Simulation summary

## reaction Co(tmeda)Cl2* → Co(CH3N(CH3)CH2CHN(CH3)CH3)Cl2* + H* on Si-terminated CoSi2(111) precovered with 5.4 CH3 per nm², 1.49 nm² cell, tmeda: tetramethylethylenediamine
harmonic transition-state theory on r2SCAN+rVV10//rev-vdW-DF2 results
remark: the same calculation in rev-vdW-DF2 missed its lab check on clean surfaces' barriers; the surface itself rearranges; any barrier to entering the layer is left out; only an estimate, as no saddle converged; may be too fast, as any rise to the separated fragments isn't counted
log10 of the probability of reaction per impinging gas molecule at 300 °C, provided the layer does not block it: -4.0

## InAlP2 (P-4m2), Na on In's site
r²SCAN results
Q_Bader(Na), q = +1: 0.83 e
Q_Bader(Na), q = -1: 0.79 e
Q_Bader(Na), q = -2: 0.79 e

## polar orthorhombic (Pca21) Hf0.5Zr0.5O2 with N on 3.12% of the anion sites and compensating vacancies on 1.56% of the O sites, (111) film at -2% biaxial strain, one quasi-random Hf16Zr16O61N2 cell, uniform polarization reversal through the tetragonal structure
PBEsol results
remark: not checked against measurements; the tetragonal structure is distorted
switching barrier E_b: 44.7 meV per formula unit
reaction energy of polarization switching, E_final − E_initial, without dopant rearrangement: 25.1 meV per formula unit
spontaneous polarisation along c, taken as half the switched charge: 52.7 μC cm⁻²

## Si–N bond cleavage in Si(CH3)2(NH2)-NHSiH3 (SiCN cluster model) by HO2⁻ in aqueous solution with the anion's O–O bond left intact, 1 M etchant, 3 more waters treated explicitly, associative channel
ωB97M-V/SMD//B3LYP-D4 results
remark: this method missed its lab check; ωB97M-V's Si-N barriers are far below those from measured etch rates
activation free energy at 25 °C (largest rise from the reactants or any earlier minimum): 77.6 kJ mol⁻¹
log10 of the Eyring rate constant per bond (s⁻¹) at 25 °C and 1 M etchant: -0.8
log_10 of the per-bond second-order Eyring rate constant (M⁻¹ s⁻¹) at 25 °C in the dilute limit: -0.8